DFT results

Formula  Symmetry  System  Functional  Remark  Surface energy [J m-2]
TiRu2Zn2  I4/mmm  (001) surface  r²SCAN  -  1.05
K2Na13  P42/mnm  (310)-oriented surface  r²SCAN  -  0.21
BaNiO2  Pnma  (101)-oriented surface, spin polarization neglected  r2SCAN+rVV10  -  1.42
Na6SeS5  P31m  (0001)-oriented surface  r2SCAN+rVV10  may be polar  0.52
Ge4Te3Se  R3m  (11-20)-oriented surface  r2SCAN+rVV10  -  0.44
LiSr7Ir16O48  P31m  (0001) surface  r²SCAN  -  0.65
Zn5O2(PO4)2  I-42d  (107) surface  r2SCAN+rVV10  may be polar  1.09
LaCrB4  Pbam  (100)-oriented surface  r²SCAN  -  2.23
SnNb2S4  R-3m  (0001) surface  r2SCAN+rVV10  -  0.23
Sb4Te  P-3m1  (0001)-oriented surface  r2SCAN+D4  -  0.15
MgFe2O4  Imma  (001) surface  r²SCAN  may be polar  1.46
Sc4GeS2  Cmcm  (130)-oriented surface  r²SCAN  -  0.91